Computed values

Within r2SCAN+rVV10, a neutral H interstitial in Na2NiPbO4 (P2/m) (32-atom cell) is found to have a net spin moment of the cell of 8.944 μB and a largest spin moment on one atom of 1.683 μB.
Within r2SCAN+rVV10, a neutral Mo-on-Se antisite (site 2 of 3) in WMoSSe3 (Pmm2) (48-atom cell) is found to have a net spin moment of the cell of 2 μB and a largest spin moment on one atom of 1.815 μB.
The Al_{Pb} defect (site 1 of 2) in monoclinic MgPb₂SnTe₄ (P2/m) (site fraction 1/8) was studied in Hartree-Fock (remark: doubtful: a missing or small moment may come from starting with too little spin, or none), where its net spin moment of the cell equals 0.000 μB and its largest spin moment on one atom equals 0.000 μB.
Within DFT (r2SCAN), the Ga_{Zn} defect (site 2 of 2) in trigonal CdHgZnTe₃ (P3m1) (site fraction 1/8) (remark: doubtful: the moment doesn't fit the electron count, so bands are partly filled on this k-mesh) is found to have a net spin moment of the cell of 0.556 μB and a largest spin moment on one atom of 0.131 μB.
Mn substituting for Ga in zinc-blende GaSb (F-43m) (1 in 16) was studied in DFT-PBEsol (remark: doubtful), where its net spin moment of the cell equals 4 μB.
The Zn_{Mg} defect in rhombohedral MgGd₃O (R3̄m) (site fraction 1/6) was studied in hybrid DFT (HSE06) (remark: doubtful: the result may have an error that comes from the set-up or the analysis), where its net spin moment of the cell equals 0.009 μB.
Within r2SCAN+rVV10, the v_{As}⁰ defect (site 2 of 2) in tetragonal Sr₈AuAs₅ (I4̄) (28 atoms per supercell) is found to have a net spin moment of the cell of 1 μB and a largest spin moment on one atom of 0.105 μB.
A neutral K vacancy in KPbIrH6 (P3m1) (72-atom cell) was studied in DFT (r2SCAN), where its net spin moment of the cell equals 1 μB and its largest spin moment on one atom equals 0.102 μB.
The Nb_{V} defect in monoclinic CaVO₂ (C2/m) (site fraction 1/8) was studied in DFT (LDA) (remark: doubtful: the moment doesn't fit the electron count, so bands are partly filled on this k-mesh), where its net spin moment of the cell equals 1.45 μB and its largest spin moment on one atom equals 2.133 μB.
Within r2SCAN+D3(BJ)-ATM, the Cd_{Ge} defect in monoclinic Ge₂N₂O (Cm) (site fraction 1/12) is found to have a net spin moment of the cell of 2 μB and a largest spin moment on one atom of 0.673 μB.
Within MS0, the Sc_{Cd} defect in stannite Cu₂CdSiTe₄ (I4̄2m) (site fraction 1/4) is found to have a net spin moment of the cell of 0.926 μB and a largest spin moment on one atom of 0.478 μB.
The Re_{Mg} defect in akimotoite (magnesium metasilicate) (site fraction 1/14) was studied in AK13, where its net spin moment of the cell equals 0.996 μB.
N substituting for S (next to 1 Ca and 5 Sr) in Sr3CaS4 (Cmmm) (1 in 16) was studied in r2SCAN+D3(BJ), where its net spin moment of the cell equals 1 μB and its largest spin moment on one atom equals 0.869 μB.
A neutral At vacancy (7-fold site) in BaH2At (Cm) (32-atom cell) was studied in DFT (LDA), where its net spin moment of the cell equals 1.003 μB and its largest spin moment on one atom equals 0.019 μB.
Within TM, the N_{C} defect (site 6 of 6) in monoclinic Si₂C₃ (Cm) (site fraction 1/30) is found to have a net spin moment of the cell of 1 μB and a largest spin moment on one atom of 0.327 μB.
Within MS-PBEl, Li substituting for Sc in wolframite-type ScNbO4 (P2/c) (1 in 8) is found to have a net spin moment of the cell of 2 μB and a largest spin moment on one atom of 0.630 μB.